A Zn atom (neighbours O at 1.91, 1.94, 2.00 and 2.13 Å; nearest metal Zn at 2.77 Å; 5.2 Å from the defect) at an O vacancy (charge +1; the missing O was bonded to 1 Ga and 3 Zn; nearest metals Ga at 1.9 Å, Zn at 2.5 Å, Zn at 2.6 Å, Zn at 2.7 Å and Ga at 3.6 Å) in Ga-Zn-O in the amorphous phase (Ga:Zn at. ratio 1:1) was studied in DFT-r2SCAN (remark: not checked against measurements; a learned potential made the glass; the isotropic part lacks core polarization; this form is never the stable one in HSE06), where its isotropic ⁶⁷Zn hyperfine coupling equals 9.2 MHz, its principal ⁶⁷Zn hyperfine value (smallest in size) equals 8.4 MHz, its principal ⁶⁷Zn hyperfine value (middle in size) equals 8.7 MHz and its principal ⁶⁷Zn hyperfine value (largest in size) equals 10.6 MHz.
Within LAK on r2SCAN geometries, a Zn atom (neighbours O at 1.90, 1.94 and 2.11 Å; nearest metal Ga at 2.61 Å; 5.11 Å from the defect) at an O vacancy holding one H (charge 0; as H on metal; the missing O was bonded to 1 Ga and 2 Zn; nearest metals Zn at 1.4 Å, Zn at 2.0 Å, Ga at 2.6 Å, Ga at 3.2 Å and Zn at 3.5 Å) in Ga-Zn-O in the amorphous phase (Ga:Zn at. ratio 1:2) (remark: not checked against measurements; a learned potential made the glass; the isotropic part lacks core polarization; this form is never the stable one in HSE06) is found to have an isotropic ⁶⁷Zn hyperfine coupling of 219 MHz, a principal ⁶⁷Zn hyperfine value (smallest in size) of 204 MHz, a principal ⁶⁷Zn hyperfine value (middle in size) of 210 MHz and a principal ⁶⁷Zn hyperfine value (largest in size) of 244 MHz.
Within DFT-r2SCAN, a Zn atom (neighbours O at 1.93, 1.95, 1.98 and 2.03 Å; H at 1.80 Å; nearest metal Ga at 2.74 Å; 1.8 Å from the defect) at interstitial H (charge 0; as H on metal; nearest metals Zn at 1.8 Å, Ga at 2.5 Å, Ga at 2.6 Å, Ga at 2.8 Å and Zn at 2.9 Å) in amorphous form of InGaZnO4 (remark: a learned potential made the glass; the structure isn't a minimum in HSE06; the isotropic part lacks core polarization; this form is never the stable one in HSE06) is found to have an isotropic ⁶⁷Zn hyperfine coupling of -47.5 MHz, a principal ⁶⁷Zn hyperfine value (smallest in size) of -30.7 MHz, a principal ⁶⁷Zn hyperfine value (middle in size) of -49.5 MHz and a principal ⁶⁷Zn hyperfine value (largest in size) of -62.3 MHz.
Within LAK on r2SCAN geometries, a Zn atom (neighbours O at 1.92, 1.99 and 1.99 Å; H at 1.78 Å; nearest metal Zn at 2.83 Å; 1.78 Å from the defect) at interstitial H (charge 0; as H on metal; nearest metals Zn at 1.6 Å, Zn at 1.8 Å, In at 2.7 Å, Zn at 2.9 Å and Zn at 2.9 Å) in In-Zn-O in the amorphous phase (In:Zn at. ratio 1:5) (remark: a learned potential made the glass; the structure isn't a minimum in HSE06; the isotropic part lacks core polarization; this form is never the stable one in HSE06) is found to have an isotropic ⁶⁷Zn hyperfine coupling of -20.2 MHz, a principal ⁶⁷Zn hyperfine value (smallest in size) of -8.3 MHz, a principal ⁶⁷Zn hyperfine value (middle in size) of -24.7 MHz and a principal ⁶⁷Zn hyperfine value (largest in size) of -27.5 MHz.